| crystal | functional | remark | log10 of the desorption rate constant in s⁻¹ (200 °C) | log10 of the desorption rate constant in s⁻¹ (300 °C) | log10 of the desorption rate constant in s⁻¹ (400 °C) |
|---|---|---|---|---|---|
| Al(CH3CH(CH3)O)Cl2 adspecies on (110)-oriented, aluminum-terminated gamma TiAl | detailed balance with unit sticking on optB88-vdW//rev-vdW-DF2 | the same calculation in rev-vdW-DF2 missed its lab check on binding energies | -9.4 | -4.6 | -1.2 |